Computed values

DFT-LDA run on Hf2PtSe3Te3, ultrathin sheet finished: conduction band minimum below the vacuum level = 4.77 eV
DFT (PBEsol) run on Al2Te3 [No. 9], (010) face, 12.7 Å thick layer finished: conduction band minimum below the vacuum level = 4.11 eV
DFT (PBEsol) run on InBP2 [P3m1], (11-20) surface, 5.4 Å film finished: conduction band minimum below the vacuum level = 4.76 eV
TM run on AsLi2S4Tl [No. 121], (100) face, 13.2 Å thick layer finished: conduction band minimum below the vacuum level = 4.18 eV
hybrid DFT (HSE06) run on scheelite-type O4ScV [No. 88], (001) face, 13.2 Å thick layer finished: conduction band minimum below the vacuum level = 4.82 eV
WC run on BeHgMgS3 [No. 156], (11-20) face, 7.7 Å thick layer finished: conduction band minimum below the vacuum level = 3.95 eV
DFT (PBEsol) run on Hf2N2O [P21/m], (010) surface, 3.4 Å film finished: conduction band minimum below the vacuum level = 2.84 eV
BEEF-vdW run on CaGeMg [No. 129], (100) face, 13.1 Å thick layer finished: conduction band minimum below the vacuum level = 3.37 eV
vdW-DF-cx run on ordered AlP0.4As0.6 [No. 5], (100) face, 17.7 Å thick layer finished: conduction band minimum below the vacuum level = 4.60 eV
hybrid DFT (HSE06) run on Ge2MoO6 [No. 15], (001) face, 10.6 Å thick layer finished: conduction band minimum below the vacuum level = 4.64 eV
OFR2 run on Pt3SSe2Te3 [No. 8], ultrathin sheet, thickness 1 layer (remark: doubtful) finished: conduction band minimum below the vacuum level = 4.77 eV
PBEsol+D3(BJ) run on CdInSSb [No. 160], (11-20) face, 4.4 Å thick layer finished: conduction band minimum below the vacuum level = 3.16 eV